{"formula": "CaMg15Si8", "sg": "F-43m", "case": "temperature: 300, doping: 20", "xc": "r2SCAN's bands with HSE06's correction to the gap (without spin-orbit coupling)", "theoretical band gap of the bands used, negative for an overlap [eV]": 0.69}